{"compound": "Na and Al co-doped wurtzite ZnO (16.7% and 16.7% of cation sites, respectively)", "system": "unstressed single-domain crystal, disorder represented by a single Zn32Na8Al8O48 quasirandom cell", "method": "DFT-LDA", "remark": "not checked against measurements", "piezoelectric modulus e33 [C/m2]": 1.24, "piezoelectric modulus e31 [C/m2]": -0.55, "piezoelectric modulus e15 [C/m2]": -0.46, "e31,f [C/m2]": -1.23}
{"compound": "Ru(0001) with one hcp-bound O atom per four top-layer Ru atoms (2×2 periodicity)", "system": "F atom (in F3S; bonded to S; one of 3 alike) of reacted SF4 (split into F3S (on Ru) and F (on Ru)), adsorbed at an areal density of 0.99/nm²", "method": "r2SCAN ΔSCF on r2SCAN+rVV10 geometries", "remark": "not checked against measurements; other products may be lower", "shift in fluorine 1s binding energy, referred to the vacuum level by adding the adsorbate-free surface's work function, from the average for nonequivalent S-bonded F atoms in SF4 vapor [eV]": -2.64, "initial-state part of the F 1s shift (relative to F bonded to S in gaseous SF4, the mean over its unlike such atoms, after adding the adsorbate-free surface's work function) [eV]": 0.52, "final-state (screening) part of the F 1s shift (relative to F bonded to S in gaseous SF4, the mean over its unlike such atoms, after adding the adsorbate-free surface's work function) [eV]": -3.16}